Simulation summary

formula, symmetry, case, method, remark, atomic volume [Å3/atom]
ZrTiTa10, C2/m, -, EAM (force field), -, 18.3
Ni4Au, R-3m, at 6 GPa, DFT-HSE06, doubtful: the cell isn't fully relaxed, 12.5